Calculated properties

| Crystal | Symmetry | System | Method | Remark | Result |
|---|---|---|---|---|---|
| disordered RuO$_2$ layer on Ru(0001), with 3.8 OH per nm² (a model of ruthenium's native oxide) | - | reaction O-H* + Hf(NMe2)4 → O-Hf(NMe2)3* + HNMe2 (Hf(NMe2)4 = tetrakis(dimethylamido)hafnium) at a full inhibitor layer of (dimethylamino)trimethylsilane (bound by SiMe3(NMe2) + H* → SiC3H9* + C2H7N; 2.5 per nm²), 1.57 nm² supercell, gas pressure 10 Pa | transition-state theory on optB88-vdW//r²SCAN+rVV10 | not checked against measurements; a surface atom is drawn up, over an unknown barrier; its electronic state is in doubt; one patch of a glass that a learned potential made; the separated products may be too high; with estimated vibrations | Arrhenius activation energy for product desorption into the gas phase at 250 °C 0.68 eV; base-10 logarithm of the product desorption rate constant in s⁻¹ at 250 °C 12.1 |
| *AlF$_2$ → *AlF + *F on the Al/Ir-terminated IrAl(110) facet | - | - | rev-vdW-DF2 | this method missed its lab check | activation energy (E$_a$) relative to the adsorbed reactant state 0.99 eV |
| aqueous-phase C$_2$O$_4$²⁻ | - | singlet; ligand, in any protonation state: oxalate | B3LYP-D4/C-PCM with 12 explicit outer waters | - | avg. no. of H-bonds donated to outer H₂O 0.0; average number of hydrogen bonds accepted from outer-sphere water molecules 8 |
| Si$_4$O$_5$N$_2$ on (001)-oriented Si | - | Si atom (bonded to 1 O at 1.64 Å, 2 N at 1.77 to 1.79 Å and 1 Si at 2.56 Å; 1.4 Å from the defect's centre; 2.0 Å into the amorphous Si4O5N2 from the interface) at an O vacancy (charge 0; 2.7 Å into the amorphous Si4O5N2 from the interface) in a stack | r²SCAN ΔSCF on HSE06 geometries | atoms' shifts narrowly missed their lab check; one small model of the interface; the frozen core made Si's shifts 12% too large in test molecules | ΔE$_B$(Si 2p) relative to the same atom in the defect-free system -0.48 eV |
| the reaction CH3NH2* → CH3* + NH2* on Cu(111) | - | - | optB88-vdW//rev-vdW-DF2 | not checked against measurements | reaction energy at infinite separation of the adsorbed species 0.74 eV |
| one silver atom incorporated in gamma-phase TiAl at the aluminum lattice site 5.5 Å below the (110) surface terminated by aluminum | - | indexed on the four-atom unit cell | rev-vdW-DF2 | - | Ag height above the topmost atoms of the clean surface -5.54 Å; Ag displacement from the ideal lattice site 0.00 Å; d$_{min}$(Ag–Al) 2.78 Å; d$_{min}$(Ag–Ti) 2.87 Å; Bader charge of the silver atom -1.51 e; maximum host-atom displacement Δr$_{max}$ 0.06 Å |
| PdAl$_2$ | Fm$\bar{3}$m, no. 225 | - | rev-vdW-DF2 | not checked against measurements; counts from a falsely ferromagnetic state of an element | Gibbs energy of formation, harmonic approximation, 200 °C -0.619 eV per atom; Gibbs energy of formation, harmonic approximation, 300 °C -0.617 eV per atom; Gibbs energy of formation, harmonic approximation, 400 °C -0.615 eV per atom |
| 4H-SiC | P63mc | Si on C's site next to interstitial H, 4H polytype, charge +1, on the C site with 4 Si at 1.89 Å, atom: Si with 4 C at 1.88 to 1.91 Å, 2.6 Å from the defect | r²SCAN ΔSCF | such values missed their lab check; the frozen core may make Si's shifts 10 to 20% too large | Si 2p XPS chemical shift vs. the equivalent site in the defect-free crystal 0.53 eV; Si 2p binding energy minus its site-averaged value in the defect-free lattice 0.52 eV; Si 2p BE shift due to initial-state effects, relative to the same lattice site in the pristine bulk 0.57 eV; final-state contribution to the Si 2p core-level shift relative to the same site in the perfect crystal -0.04 eV |